Hf3Ti3CoSeS (P-6) (+1.6% biaxial strain in the (0001) plane, other dimensions held) was studied in HISS+SOC, where its electronic density of states near the Fermi level (within about 0.2 eV) equals 0.378 states/eV per atom.